Calculated properties

OH-terminated m-ZrO2(-111) (4.5 bridging OH nm⁻²), Zr atom (in Br3Zr; bonded to 3 Br, and to 3 O of the surface) of the adsorbed product of the step O-H* + ZrBr4 → O-ZrBr3* + HBr, coverage 0.75 per nm² / HSE06 ΔSCF on r2SCAN+rVV10 geometries (remark: not checked against measurements; the product may have lower forms; less sure for a transition metal in a compound) / XPS chemical shift of Zr 3d5/2 vs. Zr bonded to 4 Br in ZrBr4(g) -2.31 eV
a free-standing (001) film of 6 cation layers cut from antipolar orthorhombic (Pbca) Hf0.5Zr0.5O2, indexed on a 10.0 × 5.2 × 5.1 Å cell, Hf and Zr in alternate planes, bare, doped with 2 La for Hf and 1 O vacancy per 53 Å² cell, dopants in the middle layers / r2SCAN+rVV10 (remark: not checked against measurements; the doped film is only metastable; the k-mesh can miss a band edge) / ionisation energy on the higher-vacuum-level side 7.12 eV / IE (lower-E_vac face) 6.56 eV / electron affinity of the surface with the higher vacuum level 3.52 eV / electron affinity of the surface with the lower vacuum level 2.96 eV / calculated bandgap (counting any surface states) 3.60 eV
substitutional P on the Mo site in freestanding 2H-MoS2 monolayer / DFT-HSE06 (remark: not checked against measurements) / formation energy when neutral (from black P and bcc Mo) 5.62 eV
baddeleyite-type hafnium dioxide, Zr atom occupying a Hf lattice site next to a Nb atom occupying a Hf lattice site, charge -1, spin 1, about C1 symmetry, nucleus: Zr with 7 O at 1.99 to 2.28 Å, part of the defect, 3.92 Å from the atom with the most spin / DFT-HSE06 (remark: hardly checked against measurements for such a metal; the isotropic part lacks core polarization) / ⁹¹Zr anisotropic hyperfine coupling constant b (A∥ = a + 2b) 0.40 MHz
bare MgO(100) surface, ordered monolayer of the carboxylic acid C11H5F17O2 (R-COOH → RCOO* + H*, R = 1H,1H,2H,2H-perfluorodecyl, H* on a surface anion), 3.79 molecules per nm², 2 per cell / r2SCAN+rVV10 on rev-vdW-DF2 geometries (remark: not checked against measurements) / reaction energy per molecule relative to the uncoated surface and gas-phase molecules (negative = favorable) -2.50 eV
lone W adatom on the Ag-alloyed Ru(0001) surface, with Ag in 25% of top-layer sites / r2SCAN+rVV10 (remark: this method missed its lab check on metal adatoms; the slab's magnetism may be an artefact; the added element's arrangement is assumed) / adsorption energy relative to the free atom (negative = bound) -7.152 eV
a single Ta adatom at a B step (with a triangular microfacet) of Os(0001) / transition-state theory on r2SCAN+rVV10 (remark: this method missed its lab check on barriers) / step-down hop rate per path at 25 °C 5.9e-09 s⁻¹ / step-down hop rate per path at 100 °C 8.2e-05 s⁻¹ / step-down hop rate per path at 250 °C 4.3 s⁻¹ / step-down hop rate per path at 400 °C 1800 s⁻¹
Zr(CH3C(CH2)CH3)Br3* → ZrBr3* + CH3C(CH2)CH3* on the Al-terminated D0_23-ZrAl3(110) surface / harmonic transition-state theory on RPBE//rev-vdW-DF2 (remark: close to its periodic image, so may depend on the cell's size) / log₁₀ of the forward rate constant k_f (s⁻¹) at 200 °C 3.1 / log₁₀ of the forward rate constant k_f (s⁻¹) at 300 °C 4.9 / log₁₀ of the forward rate constant k_f (s⁻¹) at 400 °C 6.2 / log10 of the backward rate constant in site⁻¹ s⁻¹ at 300 °C and unit coverages 5.3
bixbyite (Ia-3) In2O3 with a hydroxylated (111) face carrying bridging OH at an areal density of 3.4 nm⁻², C atom (in C2H3O2; bonded to 3 H and C) of the adsorbed product of the step OH* + AcOH → OAc* + H2O, coverage 0.56 per nm² / PBEsol ΔSCF on r2SCAN+rVV10 geometries (remark: the product may have lower forms) / C 1s BE (vs. E_vac of the adsorbate-free surface, one-point calibration to experiment) 289.82 eV
carbon (space group Fd-3m), substitutional S next to substitutional S, charge +1, C2h symmetry, atom: the other of the defect's two S, with 3 C and 1 S as neighbours / DFT-r2SCAN / maximum eigenvalue of the atom's 3×3 on-site Hessian block (all other atoms frozen) 87.8 eV/Å² / second-largest eigenvalue of the single-atom Hessian (all other atoms frozen) 34.5 eV/Å² / on-site force constant along the softest direction (all other atoms fixed) 32.8 eV/Å²
the reaction CH3OH* → CH2OH* + H* on Mo(321) precovered with 3.6 N(CH3)2 per nm², 1.11 nm² cell / optB88-vdW//rev-vdW-DF2 (remark: the same calculation in rev-vdW-DF2 missed its lab check on clean surfaces' barriers) / forward barrier E_a,fwd, referenced to the adsorbed reactant 0.91 eV / reverse reaction barrier with respect to separately adsorbed products 1.02 eV / transition-state energy relative to the gas-phase reactant 0.49 eV / change in transition-state energy from the clean surface, with both energies relative to the gas 0.79 eV
amorphous 2:1:3 indium-gallium-zinc oxide, O atom (bonded to 2 In and 1 Ga; 3.23 Å from the defect) at interstitial H (charge -1; as H on metal; nearest metals In at 1.8 Å, Ga at 1.9 Å, Zn at 2.5 Å, Zn at 3.2 Å and In at 3.3 Å) / DFT-r2SCAN (remark: not checked against measurements; a learned potential made the glass; usually not the lowest form at this charge; includes a lasting rearrangement of the glass; without the cell's charged background, about 0.2 eV higher per unit of positive charge; with the core hole its sign may differ) / O 1s BE shift (initial state only) vs. mean O BE of the defect-free film -0.42 eV / O 1s binding energy shift in the initial-state approximation, relative to the same atom without the defect -0.03 eV
adsorbed Rh monomer at a type-B step (triangular microfacet) on Pd(111) / transition-state theory on PBEsol (remark: the same calculation in r2SCAN+rVV10 missed its lab check on barriers; the adatom is metastable, as it's lower once it enters or rearranges the surface) / adatom jump rate per path on the terrace at 25 °C 5.8e+10 s⁻¹
α-cristobalite SiO2(101) with 4.9 single silanols per nm², C atom (in C10H26MoN3O; bonded to N and 3 C; one of 2 alike) of the adsorbed product of the step O-Mo(NtBu)2(NMe2)* + H2O → O-Mo(NtBu)(NHtBu)(NMe2)(OH)* (earlier: Mo(NtBu)2(NMe2)2 binds at O-H and loses NMe2 as HNMe2), coverage 0.61 per nm² / r2SCAN ΔSCF on r2SCAN+rVV10 geometries (remark: not checked against measurements; the product may have lower forms) / core-level C 1s binding-energy shift (relative to C bonded to N and 3 C in gaseous Mo(NtBu)2(NMe2)2) 0.70 eV / initial-state part of the C 1s shift (relative to C bonded to N and 3 C in gaseous Mo(NtBu)2(NMe2)2) 1.06 eV / final-state (screening) part of the C 1s shift (relative to C bonded to N and 3 C in gaseous Mo(NtBu)2(NMe2)2) -0.36 eV
two-layer stack of CdI2-type ZnBr2 atop SnSe2 in antiparallel AbC BaC order, sites lettered from the bottom, anions in capitals, strained to a common lattice / rev-vdW-DF2 with spin-orbit coupling (remark: not checked against measurements) / vacuum-aligned VBM at Γ (upper-side vacuum) -5.887 eV / layer-projected weight of the valence band maximum (VBM) on layer 1 from the bottom 100 % / layer-projected weight of the valence band maximum (VBM) on layer 2 from the bottom 0.00 % / M-valley conduction band edge E_c relative to the vacuum level on the upper side -5.315 eV / fraction of the CBM state localized on layer 1 from the bottom 98 % / fraction of the CBM state localized on layer 2 from the bottom 2 %
a free-standing (101) film of 6 cation layers cut from tetragonal (P42/nmc) Hf0.5Zr0.5O2, indexed on a 3.6 × 3.6 × 5.2 Å cell, Hf and Zr in alternate planes, bare, doped with 2 In for Hf and 1 O vacancy per 45 Å² cell, dopants in the second cation layer / LDA on r2SCAN+rVV10 geometries (remark: the same calculation in r2SCAN+rVV10 missed its lab check; the doped film is only metastable; the doped film is only metastable with the dopants in the middle; includes a rearrangement of a face with the dopants in the middle) / segregation energy of In from the film's middle, negative if favorable -0.442 eV per In
3-atom magnesium nucleus on the clean InP(110) surface, lowest form found, unreacted with the surface / rev-vdW-DF2 (remark: the same calculation in r2SCAN+rVV10 missed its lab check; may include a change of the surface itself; the intact adatom is only metastable; a cluster fell apart in this method; the flat form isn't level) / binding energy per atom relative to isolated adatoms (positive = bound) -0.03 eV / energy cost of splitting off one atom as an isolated adatom 0.35 eV
wurtzite aluminum nitride, Ca atom occupying an Al lattice site next to a Ca atom occupying an Al lattice site, charge -1, spin 1/2, about Cs symmetry, nucleus: Al with 4 N at 1.87 to 1.90 Å, 4.5 Å from the atom with the most spin, mean of 2 alike / DFT-HSE06 (remark: the isotropic part lacks core polarization) / ²⁷Al Fermi contact coupling A_iso 3.01 MHz / ²⁷Al anisotropic hyperfine constant b (A∥ = a + 2b) 1.29 MHz
the reaction NiCl2(g) + 1/4 Si2H6(g) → Ni(s) + 1/2 SiCl4(g) + 3/4 H2(g) / RPBE//rev-vdW-DF2 (remark: this method missed its lab check, putting depositions too far uphill) / reaction energy without zero-point or thermal corrections -2.36 eV / reaction free energy at 200 °C with each gas at 1 bar -2.08 eV / reaction free energy at 300 °C with each gas at 1 bar -2.02 eV / reaction free energy at 400 °C with each gas at 1 bar -1.96 eV
the reaction AlH3(N(CH3)3)* → AlH2(N(CH3)3)* + H* on Al/Cu-terminated θ-CuAl2(101) / RPBE//rev-vdW-DF2 (remark: a bond is so stretched that an adsorbate may be little more than its pieces; the path may not begin at the reactant's pose; it probably has a faster way to split) / forward barrier E_a,fwd, referenced to the adsorbed reactant 0.21 eV
elementary step Ir(CH2CHCH2)(CO)3* → Ir(CH2CCH2)(CO)3* + H* on O-covered Ir(211) with 7.7 preadsorbed O atoms per nm², 1.82 nm² cell / rev-vdW-DF2 (remark: the barrier may be too high, as the path starts above the reactants' lowest state) / TS C···H distance (bond cleavage) 1.53 angstrom / ν‡ (magnitude of the imaginary frequency, fixed slab) 758 cm-1 / net atomic Bader charges summed over the adsorbate in the transition state -0.02 e / ZPE(TS) − ZPE(reactant state) -0.12 eV
InSb (F-43m) with Te on 3.12% of the Sb sites (4.5×10²⁰ cm⁻³), periodic array of neutral dopants, at the undoped r2SCAN+rVV10 lattice, no spin-orbit coupling / LAK on r2SCAN geometries (remark: not checked against measurements; the sampled k-points may miss some valleys) / ε_F − ε_c for the undoped host with a jellium background at matched electron concentration 0.859 eV
Sr/Ti co-substituted AlN in the layered hexagonal phase, kept flat, with cation-site fractions of 25% and 25%, respectively, stress-free, one quasi-random Al24Sr12Ti12N48 cell / r2SCAN+rVV10 / ECN of N 3.2 / mean bond length of nitrogen atoms 1.960 angstrom
HfO2 (Pca2₁) doped with Sn at 6.25% of the cation sublattice, clamped to the polar phase's (001) plane at +2% biaxial strain, in its own lowest orientation, one quasi-random Hf30Sn2O64 cell / DFT (LDA) (remark: not checked against measurements) / total energy difference with respect to the Pca2_1 ferroelectric film -12.5 meV per formula unit
HfSiO4 (space group I41/amd), Al on Si's site next to Ti on Hf's site, charge +2, spin 3/2, about C1 symmetry, nucleus: Hf with 8 O at 2.05 to 2.31 Å, 4.05 Å from the atom with the most spin / DD-PBE0 on HSE06 geometries (remark: hardly checked against measurements for such a metal; the isotropic part lacks core polarization) / ¹⁷⁷Hf isotropic hyperfine parameter a_iso -6.17 MHz / dipolar ¹⁷⁷Hf hyperfine coupling constant T (A∥ = a_iso + 2T) 0.22 MHz
amorphous ternary oxide containing gallium and zinc in a mole ratio of 5 to 1, O atom (bonded to 2 Ga and 1 Zn; 3.47 Å from the defect) at an O vacancy holding two H (charge 0; as two H on metals; the missing O was bonded to 2 Ga and 1 Zn; nearest metals Ga at 1.7 Å, Ga at 1.9 Å, Zn at 2.0 Å, Ga at 3.0 Å and Ga at 3.2 Å) / DFT-r2SCAN (remark: such values missed their lab check; a learned potential made the glass) / ¹⁷O QCC (C_Q) -5.50 MHz / EFG asymmetry parameter η 0.67
niobium arsenide (space group I41md), freestanding (100) thin film (t = 0.69 nm), 4 atomic layers, with 2.4 F atoms/nm² adsorbed in an ordered layer on the top face / RPBE on rescaled r2SCAN geometries (remark: this method missed its lab check on elements' work functions) / average work function of the top and bottom surfaces 4.36 eV
metathesis reaction TiH2I2 + BH3 → TiH3I + BH2I in the gas phase / ωB97M-V//ωB97X-D3(BJ) (remark: not checked against measurements) / H(products) − H(reactants) at 298 K 114.8 kJ/mol / Gibbs free energy change for the reaction at 100 °C and 1 bar 110.1 kJ/mol / Gibbs free energy change for the reaction at 200 °C and 1 bar 108.5 kJ/mol / Gibbs free energy change for the reaction at 300 °C and 1 bar 106.7 kJ/mol / Gibbs free energy change for the reaction at 400 °C and 1 bar 104.8 kJ/mol
zinc-blende gallium(III) phosphide, interstitial H next to a vacant Ga site, charge 0, spin 1, about C3v symmetry, nucleus: P with 1 H at 1.41 Å and 3 Ga at 2.36 Å, 3.94 Å from the atom with the most spin / r2SCAN on HSE06 geometries (remark: the isotropic part lacks core polarization) / isotropic hfcc a(³¹P) -7.13 MHz / dipolar ³¹P hyperfine coupling T (A∥ = A_iso + 2T) -0.96 MHz
P-for-Si substitution near the Si4O5N2/Si(001) interface, 1.6 Å into the amorphous Si4O5N2 from interface 2, at a site bonded to 1 N + 3 O / HISS (remark: one site in one model; includes a wider rearrangement of the stack; the same calculation in HSE06 missed its lab check) / effective electron correlation energy, U_eff, of the defect in charge state 0 -0.07 eV
(Na, F) co-substituted perovskite SrZrO3 (1 Na on Sr sites and 1 F on O sites per 8 formula units), lowest arrangement found, stress-free, space group Pm / r2SCAN+rVV10 (remark: not checked against measurements) / ECoN(Na) 5.9 / maximum displacement d_max of Na from its ideal site 0.11 angstrom / avg. bond distance for Zr 2.093 angstrom / shortest bond distance involving zirconium 2.023 angstrom / ECoN(Zr) 5.9 / maximum displacement d_max of Zr from its ideal site 0.10 angstrom
palladium silicide (space group P-62m), Au atom occupying a Pd lattice site, the lowest of the inequivalent sites / optB86b-vdW on r2SCAN geometries (remark: not checked against measurements) / defect formation energy of dissolved Au, chemical potentials fixed by bulk Au and bulk Pd 0.89 eV